First-principles data

r2SCAN ΔSCF on r2SCAN+rVV10 geometries gives a surface Ta atom (bonded to 5 N, and to Cl of the adsorbate; 0.5 Å below the adsorbate-free surface's top heavy atom) beside reacted SiH3Cl (split into SiH2 (on N and Ta), H (on Ta) and Cl (on Ta)) on bare cubic TaN(100), distorted (coverage 0.65 per nm²) (remark: its lab check passed, but had no case like this; the thin slab distorts; the surface is metastable, as it has a lower form; the slab is probably too thin, so it may be 0.4 eV off; other products may be lower) a binding energy offset of the tantalum 4f7/2 photoemission peak from the substrate's own peak of 0.00 eV, an initial-state contribution to the Ta 4f7/2 core-level shift relative to the substrate peak of -0.14 eV and a final-state contribution to the Ta 4f7/2 core-level shift relative to the substrate peak of 0.14 eV.